Computed values

ordered Ge0.5Si0.5C (P3m1, no. 156) by PBE → reciprocal of the direction-averaged inverse hole effective mass 0.561 mₑ
Ni2Ir3Fe (P3m1, no. 156) by RPBE → average volume per atom 13.1 Å³/atom
ordered PbTi0.5Zr0.5O3 (Fm-3m, no. 225) by r²SCAN → ρ 8.159 g/cm³, average distance from each atom to its closest neighbor 2.152 Å, a-axis lattice constant 8.086 Å, average nearest-neighbor distance at the 6-coordinate Ti site 1.960 Å
Nb3Ta2ZrN6 (Cm, no. 8) by PBEsol → average volume per atom 10.6 Å³/atom
HfMg4SiO8 (C2/m, no. 12) by PBE → m_e* 0.42 mₑ
lutetium sesquicarbide (I-43d, no. 220), in the La2C3 lattice by PBEsol → density of states within about 0.4 eV of the Fermi energy 0.361 states/eV per atom
V2Hf2CN3 (C2/m, no. 12), (100) biaxial strain, ε = +3% by r²SCAN → d_max from V to its first coordination shell 2.339 Å, ε_zz (z normal to the (100) plane) -1.851 %
PdPtFe2 (Pmmm, no. 47) by SevenNet-0 (machine-learned potential) → wavenumber of the lowest-lying optical phonon at the Brillouin zone centre (negative if imaginary) 64.12 cm⁻¹